First-principles data

interstitial H near the interface of Hf0.5Zr0.5O2/SiO2 on Si(001), 1.4 Å into the amorphous Hf0.5Zr0.5O2 from interface 3, the second interface of SiO2 with Hf0.5Zr0.5O2, bonded to 1 O at charge +1, bonded to 1 Hf + 1 Zr at charge -1 by r²SCAN (remark: one site in one model; not converged with the cell's size; the same calculation in HSE06 missed its lab check) -> trap energy ET − EV for the +1/-1 transition, referenced to the Si valence band 0.17 eV
the reactant complex of the gas-phase reaction Hf(CH3)2Cp2 + Si(OH)(CH3)(OSiH3)2 → Hf(OSi(CH3)(OSiH3)2)(CH3)Cp2 + CH4, singlet; second reactant: a molecular model of a silanol beside a methyl; surface modeled: a low-k organosilicate by PW6B95-D3(BJ)//ωB97X-D3(BJ) (remark: not checked against measurements) -> H_rel (298 K, separated reactants as zero) -32.3 kJ mol⁻¹